First-principles data

optB88-vdW run on Ta2W2Se5Te3 (P3m1), As substituting for Se (site 2 of 5), 1 in 15 finished: substitution energy = 1.64 eV
HSE06@PBE run on Al5GaN6 (P31m), (10-10) surface, 14.1 Å film finished: theoretical smallest direct gap = 4.239 eV
MACE-MPA-0+D3(BJ) (machine-learned potential) run on P2Pd3S8 (P-3m1), Sn(P), 1 in 4 finished: substitution energy = 0.47 eV
rev-vdW-DF2 run on AuSn2 (I4/mmm), (001) surface, 6.5 Å film finished: density of states within about 0.2 eV of the Fermi level = 0.525 states/eV per atom